DFT results

LAK on r2SCAN geometries gives an O atom (bonded to 3 In and 1 Zn at 2.13 to 2.18 Å) in InGaZnO₄ with an amorphous structure (non-defective cell, melt-quench realization 1) (remark: such values missed their lab check; a learned potential made the glass) a ¹⁷O quadrupole coupling C_Q (eQV_zz/h) of 2.31 MHz.
ωB97M-V//r2SCAN+rVV10 gives the reaction O-Sn(NMe2)3* + O → O-Sn(NMe2)2(NMeCH2)* + OH (hydrogen abstraction by a radical; following O-H* + Sn(NMe2)4 → O-Sn(NMe2)3* + HNMe2; the grafted Sn is bonded to one O of the surface) on α-cristobalite SiO₂(101) surface with a single-silanol density of 4.9 nm⁻² (1.63 nm² surface cell) (remark: not checked against measurements) a reaction energy for the lowest-energy site found, between separated reactants and separated products of -0.48 eV.